Computed values

MoP (P-6m2), +1.6% uniaxial strain along [0001] / LDA (VWN) / ab-plane ρ × λ: 12.57 10⁻¹⁶ Ω m² / ρλ product along [001]: 8.926 10⁻¹⁶ Ω m²
TiRhAl2 (P-6m2), lattice parameters set to TiAgAl2 values / DFT-PBEsol / ab-plane ρ × λ: 8.796 10⁻¹⁶ Ω m² / ρλ product along [001]: 15.97 10⁻¹⁶ Ω m²
IrCuGa2 (P4/mmm), lattice parameters set to IrCuAl2 values / DFT-r2SCAN / ab-plane ρ × λ: 17.41 10⁻¹⁶ Ω m² / ρλ product along [001]: 8.999 10⁻¹⁶ Ω m²
ZrTaCN (P4/mmm) / DFT-r2SCAN / ab-plane ρ × λ: 7.796 10⁻¹⁶ Ω m² / ρλ product along [001]: 6.918 10⁻¹⁶ Ω m²
EuGe2-type CaSi2 (P-3m1) / WC / ab-plane ρ × λ: 27.16 10⁻¹⁶ Ω m² / ρλ product along [001]: 49.39 10⁻¹⁶ Ω m²
NiAs-type PtSn, -1.2% isotropic strain within the (0001) plane / DFT-PBEsol / ab-plane ρ × λ: 8.499 10⁻¹⁶ Ω m² / ρλ product along [001]: 15.93 10⁻¹⁶ Ω m² / strain energy Es: 4.858 meV/atom / mean in-plane stress (negative in compression): -3.365 GPa
elemental rubidium (Rb) (Im-3m), -1.6% isotropic strain within the (001) plane / DFT-PBEsol / ab-plane ρ × λ: 25.10 10⁻¹⁶ Ω m² / ρλ product along [001]: 25.23 10⁻¹⁶ Ω m²
LaPd2 (P6/mmm) / DFT-r2SCAN / ab-plane ρ × λ: 13.55 10⁻¹⁶ Ω m² / ρλ product along [001]: 29.41 10⁻¹⁶ Ω m²
MoNbSi (P3m1), on the lattice of TaNbSi / DFT-r2SCAN / ab-plane ρ × λ: 9.198 10⁻¹⁶ Ω m² / ρλ product along [001]: 10.25 10⁻¹⁶ Ω m²
hcp scandium, uniaxially strained by -4.5% along [0001] / PW91 / ab-plane ρ × λ: 13.78 10⁻¹⁶ Ω m² / ρλ product along [001]: 5.028 10⁻¹⁶ Ω m² / strain energy Es: 15.03 meV/atom / σ (uniaxial, tension positive): -4.374 GPa
Ti2NbCN2 (I4mm) / DFT-PBEsol / ab-plane ρ × λ: 6.288 10⁻¹⁶ Ω m² / ρλ product along [001]: 20.25 10⁻¹⁶ Ω m² / Poisson's ratio (Hill): 0.235 / longitudinal wave velocity of the polycrystalline aggregate: 9.305 km/s / transverse elastic wave velocity in the polycrystal: 5.478 km/s / Debye characteristic temperature from elastic data: 840.5 K
Zr2NbCN2 (P-3m1) / DFT-PBEsol / ab-plane ρ × λ: 9.861 10⁻¹⁶ Ω m² / ρλ product along [001]: 11.79 10⁻¹⁶ Ω m² / Poisson's ratio (Hill): 0.241 / longitudinal wave velocity of the polycrystalline aggregate: 8.245 km/s / transverse elastic wave velocity in the polycrystal: 4.818 km/s / Debye characteristic temperature from elastic data: 702.2 K
hcp Zn (P63/mmc) / DFT-PBEsol / ab-plane ρ × λ: 10.13 10⁻¹⁶ Ω m² / ρλ product along [001]: 7.896 10⁻¹⁶ Ω m²
AlB2-type NbB2 (P6/mmm), -0.5% uniaxial strain along [0001] / DFT-r2SCAN / ab-plane ρ × λ: 6.155 10⁻¹⁶ Ω m² / ρλ product along [001]: 5.872 10⁻¹⁶ Ω m² / strain energy Es: 0.271 meV/atom / σ (uniaxial, tension positive): -1.681 GPa
delta-titanium dihydride (Fm-3m), -1% isotropic strain within the (001) plane / AM05 / ab-plane ρ × λ: 12.84 10⁻¹⁶ Ω m² / ρλ product along [001]: 12.76 10⁻¹⁶ Ω m²
CaF2-type cobalt disilicide, uniaxially strained by -2% along [001] / DFT-r2SCAN / ab-plane ρ × λ: 9.106 10⁻¹⁶ Ω m² / ρλ product along [001]: 9.663 10⁻¹⁶ Ω m² / strain energy Es: 2.352 meV/atom / σ (uniaxial, tension positive): -3.080 GPa
fcc aluminium, +2% [001] uniaxial strain, lateral dimensions fixed / vdW-DF / ab-plane ρ × λ: 5.085 10⁻¹⁶ Ω m² / ρλ product along [001]: 4.969 10⁻¹⁶ Ω m² / strain energy Es: 2.658 meV/atom / σ (uniaxial, tension positive): 1.996 GPa
NiAs-type SnCu (P63/mmc) / DFT-PBEsol / ab-plane ρ × λ: 8.439 10⁻¹⁶ Ω m² / ρλ product along [001]: 10.37 10⁻¹⁶ Ω m²
RuIrAgMo (P3m1), lattice parameters set to RuIrAgCu values / DFT-r2SCAN / ab-plane ρ × λ: 6.014 10⁻¹⁶ Ω m² / ρλ product along [001]: 14.31 10⁻¹⁶ Ω m²
AlB2-type vanadium diboride / DFT-r2SCAN / ab-plane ρ × λ: 7.941 10⁻¹⁶ Ω m² / ρλ product along [001]: 6.178 10⁻¹⁶ Ω m²
hcp magnesium metal / DFT-PBEsol / ab-plane ρ × λ: 9.836 10⁻¹⁶ Ω m² / ρλ product along [001]: 9.298 10⁻¹⁶ Ω m²
yttrium hypocarbide (Y2C) (R-3m) / DFT-PBE / ab-plane ρ × λ: 14.80 10⁻¹⁶ Ω m² / ρλ product along [001]: 38.25 10⁻¹⁶ Ω m²
HfTaN2 (P-6m2) / DFT-PBEsol / ab-plane ρ × λ: 19.15 10⁻¹⁶ Ω m² / ρλ product along [001]: 7.900 10⁻¹⁶ Ω m²
dibarium nitride (Ba2N) (R-3m), +2.4% isotropic strain within the (0001) plane / DFT-PBEsol / ab-plane ρ × λ: 24.42 10⁻¹⁶ Ω m² / ρλ product along [001]: 90.67 10⁻¹⁶ Ω m² / strain energy Es: 7.103 meV/atom / mean in-plane stress (negative in compression): 1.385 GPa
beta-Sn (I41/amd), +2% biaxial strain in the (001) plane, other dimensions held / DFT-r2SCAN / ab-plane ρ × λ: 8.253 10⁻¹⁶ Ω m² / ρλ product along [001]: 9.933 10⁻¹⁶ Ω m² / mean in-plane stress (negative in compression): 2.414 GPa
fcc iridium (Fm-3m), +1.5% isotropic strain within the (001) plane / DFT-r2SCAN / ab-plane ρ × λ: 3.709 10⁻¹⁶ Ω m² / ρλ product along [001]: 3.947 10⁻¹⁶ Ω m² / strain energy Es: 12.62 meV/atom / mean in-plane stress (negative in compression): 9.348 GPa
hcp metallic lithium, +3% [0001] uniaxial strain, lateral dimensions fixed / DFT-r2SCAN / ab-plane ρ × λ: 9.620 10⁻¹⁶ Ω m² / ρλ product along [001]: 10.90 10⁻¹⁶ Ω m²
rock salt tantalum monocarbide, +1% isotropic strain within the (001) plane / DFT-r2SCAN / ab-plane ρ × λ: 7.090 10⁻¹⁶ Ω m² / ρλ product along [001]: 7.066 10⁻¹⁶ Ω m² / strain energy Es: 5.867 meV/atom / mean in-plane stress (negative in compression): 8.272 GPa
LaCd2Ge2 (P-3m1) / DFT-r2SCAN / ab-plane ρ × λ: 16.50 10⁻¹⁶ Ω m² / ρλ product along [001]: 15.41 10⁻¹⁶ Ω m² / Poisson's ratio (Hill): 0.328 / longitudinal wave velocity of the polycrystalline aggregate: 3.771 km/s / transverse elastic wave velocity in the polycrystal: 1.909 km/s / Debye characteristic temperature from elastic data: 217.8 K
MoGeC2 (R3m), lattice parameters set to MoSiC2 values / DFT-r2SCAN / ab-plane ρ × λ: 15.00 10⁻¹⁶ Ω m² / ρλ product along [001]: 56.77 10⁻¹⁶ Ω m²
hcp zirconium / DFT-PBE / ab-plane ρ × λ: 16.00 10⁻¹⁶ Ω m² / ρλ product along [001]: 10.50 10⁻¹⁶ Ω m²
WMoN2 (P-6m2) / DFT-PBEsol / ab-plane ρ × λ: 5.969 10⁻¹⁶ Ω m² / ρλ product along [001]: 4.701 10⁻¹⁶ Ω m²